DFT results

crystal & symmetry & case & method & result \\
\hline
HfGe$_{2}$SiO$_{8}$ & Imm2 & at 4 GPa & DFT (r2SCAN) & cell length a 6.209 Å; lattice constant b 6.358 Å; unit-cell parameter c 5.839 Å; D$_{calc}$ 6.914 g cm⁻³; average distance from each atom to its closest neighbor 1.836 Å; mean Hf-site bond distance (CN = 6) 2.020 Å \\
HfTi3Si3Ge & Pm & -1% uniaxial strain along [001] & DFT (PBE) & cell length a 5.114 Å; lattice constant b 3.724 Å; unit-cell parameter c 6.625 Å; D$_{calc}$ 6.304 g cm⁻³; average distance from each atom to its closest neighbor 2.540 Å; distance from silicon to the closest atom in its first coordination shell 2.422 Å \\